DFT results

Q: What does r²SCAN give for ScGa7N8 (Cm)?
A: The V/N is 11.7 Å³/atom.

Q: What does r²SCAN give for MoN4V3 (Fmm2)?
A: The V/N is 8.9 Å³/atom.

Q: What does r2SCAN+rVV10 give for B3KSi (R-3m)?
A: The V/N is 12.8 Å³/atom.

Task: estimate the r²SCAN result for AuInSiTe4 (I-4).
Answer: V/N 32.0 Å³/atom

Task: estimate the r²SCAN result for Al5Hf2Si (P-4m2).
Answer: V/N 16.5 Å³/atom

Task: estimate the GGA-PBEsol result for Sc3Zr4Tc16Zn (P3m1).
Answer: V/N 16.4 Å³/atom

Task: estimate the r2SCAN+rVV10 result for S2Se2VW2 (P-1).
Answer: V/N 17.4 Å³/atom

Q: What does r²SCAN give for Au2O8Pd5 (Immm)?
A: The V/N is 13.0 Å³/atom.